compound  symmetry  system  theory  remark  result
SiC  #216  interstitial O at the C core of the 90° Shockley partial, Burgers vector 1/6⟨112⟩, line along ⟨110⟩, glide plane (111), core structure: glide set, with the double-period reconstruction, one defect per 12.3 Å of line  HSE06 on r²SCAN geometries  not checked against measurements  equilibrium charge state q at the dislocation core for E$_{F}$ = E$_{VBM}$ + E$_{g}$/2 2 e; lowest-formation-energy charge state in the bulk crystal, E$_{F}$ at midgap 0.00 e; +2/+1 charge-state transition energy at the dislocation core, referenced to the bulk valence band edge 1.54 eV
interstitially incorporated Na in amorphous HfSiO$_{4}$  -  Fermi level at mid-gap  DD-PBE0 on r²SCAN geometries  not checked against measurements; a learned potential made the glass  ground-state charge state 1 e
InP  #216  C on P's site at the P core of the 90° Shockley partial, Burgers vector 1/6⟨112⟩, line along ⟨110⟩, glide plane (111), core structure: glide set, with the double-period reconstruction, one defect per 16.7 Å of line  HSE06 on r²SCAN geometries  not checked against measurements  equilibrium charge state q at the dislocation core for E$_{F}$ = E$_{VBM}$ + E$_{g}$/2 -1 e; lowest-formation-energy charge state in the bulk crystal, E$_{F}$ at midgap -1 e
GaP  #216  Ga vacancy at the P core of the 30° Shockley partial, Burgers vector 1/6⟨112⟩, line along ⟨110⟩, glide plane (111), core structure: glide set, with its core atoms paired along the line, one defect per 15.4 Å of line  HSE06 on r²SCAN geometries  not checked against measurements; a neighbour fills the vacancy at the core or in the bulk  equilibrium charge state q at the dislocation core for E$_{F}$ = E$_{VBM}$ + E$_{g}$/2 -1 e; lowest-formation-energy charge state in the bulk crystal, E$_{F}$ at midgap -2 e; bulk defect level (+3/+1) above E$_{v}$ 0.37 eV; bulk defect level (+1/-2) above E$_{v}$ 1.01 eV; bulk defect level (-2/-3) above E$_{v}$ 1.12 eV
interstitially incorporated Ge in amorphous TiO$_{2}$  -  Fermi level at mid-gap  PBEsol on r²SCAN geometries  not checked against measurements; a learned potential made the glass  ground-state charge state 4 e
an extra W atom in amorphous Zr2Al2O7  -  Fermi level at mid-gap  HSE06 on r²SCAN geometries  not checked against measurements; a learned potential made the glass  ground-state charge state 5 e
interstitially incorporated Ag in amorphous LaAlO$_{3}$  -  Fermi level at mid-gap  r²SCAN+rVV10 on r²SCAN geometries  not checked against measurements; a learned potential made the glass  ground-state charge state 1 e
GaAs  #216  Te on As's site at the As core of the Frank partial of vacancy type, Burgers vector 1/3⟨111⟩, line along ⟨110⟩, fault plane (111), lowest core structure found, one defect per 16.0 Å of line  HSE06 on r²SCAN geometries  not checked against measurements  equilibrium charge state q at the dislocation core for E$_{F}$ = E$_{VBM}$ + E$_{g}$/2 1 e; lowest-formation-energy charge state in the bulk crystal, E$_{F}$ at midgap 1 e
an extra Ga atom in amorphous Al3O3N  -  Fermi level at mid-gap  HSE06 on r²SCAN geometries  not checked against measurements; a learned potential made the glass  ground-state charge state 1 e
interstitially incorporated Ta in amorphous SiO$_{2}$  -  Fermi level at mid-gap  r²SCAN+rVV10 on r²SCAN geometries  not checked against measurements; a learned potential made the glass  ground-state charge state 1 e
interstitially incorporated Ru in amorphous TeO$_{2}$  -  Fermi level at mid-gap  DD-PBE0 on r²SCAN geometries  not checked against measurements; a learned potential made the glass  ground-state charge state 1 e
interstitially incorporated Li in amorphous HfAl$_{2}$O$_{5}$  -  Fermi level at mid-gap  DD-PBE0 on r²SCAN geometries  not checked against measurements; a learned potential made the glass  ground-state charge state 1 e
interstitially incorporated Mo in amorphous As$_{2}$Se$_{3}$  -  Fermi level at mid-gap  r²SCAN  this method missed its lab check; a learned potential made the glass; no lower charge was tried; the guest binds to a flaw of the glass in some cells  ground-state charge state 0.00 e
single Ir impurity atom in glassy SiO$_{2}$ with 1 OH group to 6 Si  -  Fermi level at mid-gap  DD-PBE0 on r²SCAN geometries  not checked against measurements; the glass is a bond-switching model  ground-state charge state 0.00 e
an extra La atom in amorphous Zn2SiO4  -  Fermi level at mid-gap  r²SCAN+rVV10 on r²SCAN geometries  not checked against measurements; a learned potential made the glass  ground-state charge state 3 e
interstitial Zr atom in amorphous hydrogenated silicon carbonitride, a-SiCN:H, containing 39 at.% H  -  Fermi level at mid-gap  DD-PBE0 on r²SCAN geometries  not checked against measurements; the glass is a bond-switching model; no lower charge was tried  ground-state charge state 0.00 e
extra magnesium atom in H-free silicon oxycarbide glass containing 9% C  -  Fermi level at mid-gap  PBEsol on r²SCAN geometries  not checked against measurements; the glass is a bond-switching model; no lower charge was tried  ground-state charge state 0.00 e
AlN  #186  interstitial Na at the threading edge (a-type) dislocation, Burgers vector 1/3⟨11-20⟩, line along [0001], glide plane (1-100), core structure: 4 ring, one defect per 10.0 Å of line  HSE06 on r²SCAN geometries  not checked against measurements  equilibrium charge state q at the dislocation core for E$_{F}$ = E$_{VBM}$ + E$_{g}$/2 1 e; lowest-formation-energy charge state in the bulk crystal, E$_{F}$ at midgap 1 e; +1/-1 charge-state transition energy at the dislocation core, referenced to the bulk valence band edge 2.87 eV; -1/-2 charge-state transition energy at the dislocation core, referenced to the bulk valence band edge 3.54 eV; bulk defect level (+1/-1) above E$_{v}$ 5.30 eV
AlSb  F-43m  Ga on Al's site at the Sb core of the 30° Shockley partial, Burgers vector 1/6⟨112⟩, line along ⟨110⟩, glide plane (111), core structure: glide set, with its core atoms paired along the line, one defect per 17.5 Å of line  HSE06 on r²SCAN geometries  not checked against measurements  equilibrium charge state q at the dislocation core for E$_{F}$ = E$_{VBM}$ + E$_{g}$/2 0.00 e; lowest-formation-energy charge state in the bulk crystal, E$_{F}$ at midgap 0.00 e
interstitially incorporated Sn in amorphous Ta$_{2}$O$_{5}$  -  Fermi level at mid-gap  r²SCAN+rVV10 on r²SCAN geometries  not checked against measurements; a learned potential made the glass  ground-state charge state 2 e
single Ga interstitial in densified amorphous SiO$_{2}$  -  Fermi level at mid-gap  r²SCAN  not checked against measurements; the glass is a bond-switching model  ground-state charge state 1 e
interstitially incorporated Ge in amorphous ZrO$_{2}$  -  Fermi level at mid-gap  HSE06 on r²SCAN geometries  not checked against measurements; a learned potential made the glass  ground-state charge state 4 e
Ge  #227  Ni on Ge's site at the Lomer edge dislocation, Burgers vector 1/2⟨110⟩, line along ⟨110⟩, glide plane (001), core structure: 5/7 ring, one defect per 16.1 Å of line  HSE06 on r²SCAN geometries  not checked against measurements; an electronic state is unsure; the crystal between the cell's cores is strongly sheared  equilibrium charge state q at the dislocation core for E$_{F}$ = E$_{VBM}$ + 12% of E$_{g}$ -1 e; stable q (bulk site, E$_{F}$ 12% of the way from VBM to CBM) 0.00 e; bulk defect level (0/-1) above E$_{v}$ 0.10 eV; bulk defect level (-1/-2) above E$_{v}$ 0.40 eV
interstitially incorporated Ir in amorphous TiSi$_{2}$O$_{6}$  -  Fermi level at mid-gap  r²SCAN+rVV10 on r²SCAN geometries  not checked against measurements; a learned potential made the glass  ground-state charge state 1 e